formula  symmetry  method  remark  net magnetic moment μ [μB per atom]
Zr$_{8}$Si$_{7}$O$_{28}$(AsO$_{4}$)  I$\bar{4}$  PBE0  the magnetic order is undecided  0.02
LiMgPdSb  F$\bar{4}$3m  PBEsol  -  0.00
ZnHf$_{4}$N$_{3}$  P6$_{3}$/mmc  PBEsol  -  0.00
MnAl$_{2}$Si  P2$_{1}$/c  r2SCAN+rVV10  -  0.00
TaNbC2  R-3m  r2SCAN+rVV10  -  0.00
TaVC  P2$_{1}$/m  r2SCAN  -  0.00
KGdCuO$_{3}$  P2$_{1}$/m  r2SCAN+U+rVV10  -  0.00
Sc$_{2}$PtSi  P2$_{1}$/m  r2SCAN  -  0.00
V5Se4  I4/m  PBEsol  -  0.00
AgNbO3  C2/m  r2SCAN+rVV10  -  0.00
CdIn$_{4}$Sb$_{4}$Se  R3m  r2SCAN+rVV10  -  0.00
Rb$_{2}$GeTe$_{3}$O$_{12}$  R$\bar{3}$m  r2SCAN  -  0.00